First-principles data

Al$_{3}$PtRu$_{4}$Ti$_{2}$ in R3m / PET-OMat-S (machine-learned potential) / elastic constant C44 113.2 GPa / Poisson's ratio (Hill average) 0.276 / longitudinal speed of sound in a polycrystal 6.167 km/s / transverse speed of sound in a polycrystal 3.430 km/s / elastic Debye temperature 470.7 K
BaBiO$_{3}$ in P$\bar{1}$ / DFT (LDA) (remark: doubtful: it includes the strain energy of another functional's geometry) / energy of formation -2.16 eV per atom
Pt3Se4 in R-3m / DFT-r2SCAN / density of states within about 0.4 eV of the Fermi level 0.318 states/eV per atom
AlCrHfRu in F$\bar{4}$3m, (110) face, 19.8 Å thick / DFT-r2SCAN / largest spin moment on one atom 3.605 μB